Formula & System & Method & Remark & Result \\
\hline
amorphous In-Ga-Zn-O (In:Ga:Zn = 3:1:1) & O atom (neighbours Zn at 2.01 Å (which has 4 O), In at 2.12 Å (5 O), In at 2.15 Å (5 O), In at 2.18 Å (5 O)), melt-quench model no. 6, without defects, 1 eV smearing, energy calibration from the experimental ZnO peak position & LAK with a full core hole on r2SCAN geometries & such values missed their lab check; a learned potential made the glass & onset of the O K-edge absorption (where the cross-section reaches 0.25 Mb) 532.08 eV; centroid of the O K-edge absorption (over 528 to 548 eV) 538.39 eV; peak energy of the O K-edge absorption (1st of 2 peaks) 534.1 eV; peak energy of the O K-edge absorption (2nd of 2 peaks) 538.6 eV \\
a-InGaZnO$_4$ (low density, 5.24 g/cc) & O atom (neighbours Ga at 1.82 Å (which has 5 O), Ga at 1.89 Å (4 O), In at 2.09 Å (5 O)), sample from quench run 7, no defects, structurally rearranged to lower energy, line broadening of 1 eV, absolute energy scale set by the measured peak of ZnO & r2SCAN with half a core hole & such values missed their lab check; a learned potential made the glass & onset of the O K-edge absorption (where the cross-section reaches 0.25 Mb) 532.52 eV; centroid of the O K-edge absorption (over 528 to 548 eV) 539.34 eV; peak energy of the O K-edge absorption (1st of 2 peaks) 535.3 eV; peak energy of the O K-edge absorption (2nd of 2 peaks) 538.9 eV \\
amorphous In-Ga-Zn-O (In:Ga:Zn = 2:1:3) & O atom (neighbours Ga at 1.85 Å (which has 4 O), In at 2.22 Å (5 O), In at 2.34 Å (6 O)), melt-quench model no. 1, without defects, 1 eV smearing, energy calibration from the experimental ZnO peak position & r2SCAN with half a core hole & such values missed their lab check; a learned potential made the glass & onset of the O K-edge absorption (where the cross-section reaches 0.25 Mb) 531.08 eV; centroid of the O K-edge absorption (over 528 to 548 eV) 538.38 eV; peak energy of the O K-edge absorption (1st of 3 peaks) 533.1 eV; peak energy of the O K-edge absorption (2nd of 3 peaks) 536.9 eV; peak energy of the O K-edge absorption (3rd of 3 peaks) 538.7 eV \\
amorphous In-Ga-Zn-O (In:Ga:Zn = 3:2:1) & O atom (neighbours Ga at 1.90 Å (which has 4 O), Ga at 1.93 Å (4 O), Ga at 2.21 Å (5 O), In at 2.22 Å (6 O)), melt-quench model no. 4, without defects, 1 eV smearing, energy calibration from the experimental ZnO peak position & LAK with a full core hole on r2SCAN geometries & such values missed their lab check; a learned potential made the glass & onset of the O K-edge absorption (where the cross-section reaches 0.25 Mb) 532.61 eV; centroid of the O K-edge absorption (over 528 to 548 eV) 538.64 eV; peak energy of the O K-edge absorption (1st of 2 peaks) 534.6 eV; peak energy of the O K-edge absorption (2nd of 2 peaks) 541.0 eV \\
amorphous In-Ga-Zn oxide (In:Ga:Zn = 2:1:1) & O atom (neighbours Ga at 1.94 Å (which has 5 O), Zn at 2.04 Å (4 O), Zn at 2.13 Å (4 O), In at 2.16 Å (4 O); 2.65 Å from the defect) at an O vacancy (charge 0; the missing O was bonded to 3 In and 1 Zn; nearest metals In at 1.8 Å, In at 2.0 Å, Zn at 2.1 Å, In at 2.6 Å and Ga at 3.3 Å), 1 eV broadening, energy scale calibrated to ZnO's measured peak & r2SCAN with a full core hole & such values missed their lab check; a learned potential made the glass & onset of the O K-edge absorption (where the cross-section reaches 0.25 Mb) 531.53 eV; centroid of the O K-edge absorption (over 528 to 548 eV) 538.68 eV; peak energy of the O K-edge absorption (1st of 4 peaks) 534.4 eV; peak energy of the O K-edge absorption (2nd of 4 peaks) 537.4 eV; peak energy of the O K-edge absorption (3rd of 4 peaks) 541.9 eV; peak energy of the O K-edge absorption (4th of 4 peaks) 544.7 eV \\
amorphous In-Ga-Zn-O (In:Ga:Zn = 1:1:4) & mean spectrum of 48 random O atoms, free of defects, 1 eV spectral broadening, measured ZnO peak used as the energy calibration standard & r2SCAN with half a core hole & such values missed their lab check; a learned potential made the glass & onset of the O K-edge absorption (where the cross-section reaches 0.25 Mb) 531.92 eV; centroid of the O K-edge absorption (over 528 to 548 eV) 538.84 eV; peak energy of the O K-edge absorption (the only peak) 536.9 eV \\
amorphous In-Zn oxide (In:Zn = 2:1) & O atom (neighbours Zn at 1.94 Å (which has 4 O), In at 2.09 Å (6 O), In at 2.27 Å (6 O), In at 2.30 Å (6 O)), defect-free, quenched sample 3, 1 eV broadening, energy scale calibrated to ZnO's measured peak & r2SCAN with a full core hole & such values missed their lab check; a learned potential made the glass & onset of the O K-edge absorption (where the cross-section reaches 0.25 Mb) 531.61 eV; centroid of the O K-edge absorption (over 528 to 548 eV) 538.28 eV; peak energy of the O K-edge absorption (1st of 4 peaks) 533.3 eV; peak energy of the O K-edge absorption (2nd of 4 peaks) 536.5 eV; peak energy of the O K-edge absorption (3rd of 4 peaks) 541.0 eV; peak energy of the O K-edge absorption (4th of 4 peaks) 545.0 eV \\
amorphous Ga$_2$O$_3$ & O atom (neighbours Ga at 1.76 Å (which has 4 O), Ga at 1.83 Å (5 O)), melt-quench model no. 5, without defects, 1 eV smearing, energy calibration from the experimental ZnO peak position & r2SCAN with a full core hole & such values missed their lab check; a learned potential made the glass & onset of the O K-edge absorption (where the cross-section reaches 0.25 Mb) 531.04 eV; centroid of the O K-edge absorption (over 528 to 548 eV) 538.32 eV; peak energy of the O K-edge absorption (1st of 5 peaks) 534.6 eV; peak energy of the O K-edge absorption (2nd of 5 peaks) 538.2 eV; peak energy of the O K-edge absorption (3rd of 5 peaks) 540.1 eV; peak energy of the O K-edge absorption (4th of 5 peaks) 542.3 eV \\
amorphous Ga-Zn-O with Ga:Zn = 1:2 & O atom (neighbours Ga at 1.83 Å (which has 4 O), Ga at 1.95 Å (5 O), Zn at 2.14 Å (4 O), Zn at 2.37 Å (5 O); 2.97 Å from the defect) at an O vacancy (charge +2; the missing O was bonded to 2 Ga and 1 Zn; nearest metals Zn at 2.8 Å, Ga at 2.9 Å, Ga at 3.0 Å, Zn at 3.0 Å and Ga at 3.3 Å), broadened by 1 eV, energy scale aligned to the experimental peak of ZnO & LAK with a full core hole on r2SCAN geometries & such values missed their lab check; a learned potential made the glass; includes a lasting rearrangement of the glass & onset of the O K-edge absorption (where the cross-section reaches 0.25 Mb) 532.24 eV; centroid of the O K-edge absorption (over 528 to 548 eV) 538.46 eV; peak energy of the O K-edge absorption (1st of 2 peaks) 534.6 eV; peak energy of the O K-edge absorption (2nd of 2 peaks) 543.8 eV \\
amorphous In-Ga oxide (In:Ga = 1:5) & O atom (of a hydroxyl; neighbours Ga at 1.90 Å (which has 4 O), Ga at 2.06 Å (5 O); H at 0.977 Å; 0.98 Å from the defect) at interstitial H (charge +1; as a hydroxyl; nearest metals Ga at 2.4 Å, Ga at 2.6 Å, Ga at 2.9 Å, Ga at 2.9 Å and In at 3.1 Å), 1 eV broadening, energy scale calibrated to ZnO's measured peak & LAK with a full core hole on r2SCAN geometries & such values missed their lab check; a learned potential made the glass; includes a lasting rearrangement of the glass & onset of the O K-edge absorption (where the cross-section reaches 0.25 Mb) 534.31 eV; centroid of the O K-edge absorption (over 528 to 548 eV) 539.47 eV; peak energy of the O K-edge absorption (the only peak) 537.0 eV \\
amorphous In-Ga-Zn oxide (In:Ga:Zn = 1:3:6) & O atom (neighbours Zn at 1.85 Å (which has 3 O), Zn at 2.03 Å (4 O), Zn at 2.07 Å (4 O), In at 2.18 Å (5 O)), defect-free, quenched sample 8, 1 eV broadening, energy scale calibrated to ZnO's measured peak & LAK with a full core hole on r2SCAN geometries & such values missed their lab check; a learned potential made the glass & onset of the O K-edge absorption (where the cross-section reaches 0.25 Mb) 531.66 eV; centroid of the O K-edge absorption (over 528 to 548 eV) 538.58 eV; peak energy of the O K-edge absorption (1st of 4 peaks) 533.4 eV; peak energy of the O K-edge absorption (2nd of 4 peaks) 537.0 eV; peak energy of the O K-edge absorption (3rd of 4 peaks) 538.9 eV; peak energy of the O K-edge absorption (4th of 4 peaks) 545.5 eV \\
amorphous Ga-Zn-O with Ga:Zn = 2:1 & O atom (neighbours Ga at 1.83 Å (which has 5 O), Ga at 1.85 Å (4 O), Zn at 1.99 Å (4 O)), melt-quench model no. 4, without defects, 1 eV smearing, energy calibration from the experimental ZnO peak position & r2SCAN with a full core hole & such values missed their lab check; a learned potential made the glass & onset of the O K-edge absorption (where the cross-section reaches 0.25 Mb) 532.22 eV; centroid of the O K-edge absorption (over 528 to 548 eV) 539.05 eV; peak energy of the O K-edge absorption (1st of 3 peaks) 533.5 eV; peak energy of the O K-edge absorption (2nd of 3 peaks) 538.5 eV; peak energy of the O K-edge absorption (3rd of 3 peaks) 543.7 eV \\
amorphous In-Ga-O with In:Ga = 1:1 & O atom (of a hydroxyl; neighbours In at 2.11 Å (which has 5 O), In at 2.12 Å (6 O); H at 0.973 Å; 0.97 Å from the defect) at interstitial H (charge +1; as a hydroxyl; nearest metals In at 2.7 Å, In at 2.7 Å, In at 2.8 Å, Ga at 3.0 Å and Ga at 3.4 Å), broadened by 1 eV, energy scale aligned to the experimental peak of ZnO & r2SCAN with a full core hole & such values missed their lab check; a learned potential made the glass & onset of the O K-edge absorption (where the cross-section reaches 0.25 Mb) 533.19 eV; centroid of the O K-edge absorption (over 528 to 548 eV) 539.50 eV; peak energy of the O K-edge absorption (1st of 2 peaks) 534.7 eV; peak energy of the O K-edge absorption (2nd of 2 peaks) 538.6 eV \\
amorphous In-Zn-O with In:Zn = 1:5 & O atom (neighbours Zn at 1.97 Å (which has 4 O), Zn at 1.98 Å (4 O), Zn at 2.00 Å (3 O), In at 2.14 Å (5 O); 3.66 Å from the defect) at an O vacancy (charge 0; the missing O was bonded to 1 In and 3 Zn; nearest metals Zn at 1.6 Å, Zn at 1.7 Å, In at 2.2 Å, Zn at 2.6 Å and Zn at 3.1 Å), broadened by 1 eV, energy scale aligned to the experimental peak of ZnO & LAK with a full core hole on r2SCAN geometries & such values missed their lab check; a learned potential made the glass & onset of the O K-edge absorption (where the cross-section reaches 0.25 Mb) 531.46 eV; centroid of the O K-edge absorption (over 528 to 548 eV) 538.92 eV; peak energy of the O K-edge absorption (1st of 4 peaks) 532.4 eV; peak energy of the O K-edge absorption (2nd of 4 peaks) 535.2 eV; peak energy of the O K-edge absorption (3rd of 4 peaks) 539.8 eV; peak energy of the O K-edge absorption (4th of 4 peaks) 545.0 eV \\
amorphous In-Ga-Zn-O (In:Ga:Zn = 2:3:1) & O atom (neighbours Ga at 1.86 Å (which has 5 O), Ga at 1.87 Å (4 O), Ga at 1.93 Å (5 O)), melt-quench model no. 4, without defects, 1 eV smearing, energy calibration from the experimental ZnO peak position & r2SCAN with half a core hole & such values missed their lab check; a learned potential made the glass & onset of the O K-edge absorption (where the cross-section reaches 0.25 Mb) 533.61 eV; centroid of the O K-edge absorption (over 528 to 548 eV) 539.13 eV; peak energy of the O K-edge absorption (1st of 2 peaks) 538.4 eV; peak energy of the O K-edge absorption (2nd of 2 peaks) 542.2 eV \\
amorphous In-Ga-O with In:Ga = 1:2 & O atom (neighbours Ga at 1.80 Å (which has 4 O), Ga at 1.86 Å (4 O), In at 2.22 Å (5 O)), melt-quench model no. 8, without defects, 1 eV smearing, energy calibration from the experimental ZnO peak position & r2SCAN with a full core hole & such values missed their lab check; a learned potential made the glass & onset of the O K-edge absorption (where the cross-section reaches 0.25 Mb) 532.35 eV; centroid of the O K-edge absorption (over 528 to 548 eV) 538.78 eV; peak energy of the O K-edge absorption (1st of 2 peaks) 533.8 eV; peak energy of the O K-edge absorption (2nd of 2 peaks) 537.7 eV \\